- thallium cobalt oxide Tl₃CoO₆ (Cmc2₁): r2SCAN+U net spin moment 0.00 μ_B/atom
- LaI2 (P-3m1): r2SCAN+rVV10 net spin moment 0.00 μ_B/atom